Simulation summary

| Crystal | System | Method | Remark | Integral reaction energy at this coverage, averaged from zero coverage [eV] |
|---|---|---|---|---|
| initially clean Rh(111) after adsorption of 8.0 Br atoms per nm² | reaction Br(g) → Br(surface), 0.75 nm² cell | RPBE//r2SCAN+rVV10 | r2SCAN+rVV10 missed its lab check; r2SCAN+rVV10's magnetism here may be an artefact | -2.10 |
| initially bare Si(111), with adatoms and rest atoms (2×2), after adsorbing 10.4 Br per nm² | reaction Br(g) → Br(surface), 1.53 nm² cell | RPBE//r2SCAN+rVV10 | r2SCAN+rVV10 missed its lab check on metals; a rebuilt layer, which a real surface needn't reach | -2.59 |